First-principles data

| crystal | space group | theory | remark | surface band gap (semilocal DFT) [eV] |
|---|---|---|---|---|
| LuGa(BO3)2 | R-3, rhombohedral | a search for surface states (r2SCAN) | - | 4.74 |
| Ag2HgGeSe2S2 | Pc, monoclinic | a search for surface states (r2SCAN) | - | 0.53 |
| AgAl3As2Te2 | Cmm2, orthorhombic | a search for surface states (r2SCAN+rVV10) | may differ on a face or cut of like energy | 1.28 |
| BeGa2S4 | I-4, tetragonal | a search for surface states (r2SCAN) | - | 2.36 |